According to optB88-vdW, As_Si (site 1 of 3) in niobium titanium silicide (NbTi₅Si₆) (Immm) (substitution level 1/12) (remark: doubtful: it includes the strain energy of another functional's geometry) has an energy of substitution of -0.11 eV.

According to r²SCAN+SOC, Zn substituting for Ga in AgCd2GaS2Se2 (Pm) (1 in 4) (remark: doubtful: it includes the strain energy of another functional's geometry) has an energy of substitution of -0.19 eV.

At the r2SCAN level, C_N in barium palladium nitride (BaPdN) (P4₂/mmc) (substitution level 1/8) shows an energy of substitution of 1.40 eV.

According to r²SCAN+SOC, Ti_Hf in ordered Hf₀.₅Zr₀.₅V₂ (F4̄3m) (substitution level 1/4) has an energy of substitution of 0.17 eV.

According to PBEsol, Sb_Zn (next to 1 Se and 3 Te) in Zn₃MgSe₂Te₂ (P3m1) (substitution level 1/12) has an energy of substitution of 2.32 eV.

According to HSE06, Li substituting for Mg in CaMg2Au2 (I4/mmm) (1 in 10) has an energy of substitution of 0.03 eV.

At the LDA level, Ge_Si (site 2 of 2) in 4H-SiC (substitution level 1/16) shows an energy of substitution of 1.37 eV.

According to HSE06, Zn substituting for Hf in 1T-HfTe2 (P-3m1) (1 in 9) (remark: doubtful: it includes the strain energy of another functional's geometry) has an energy of substitution of 3.52 eV.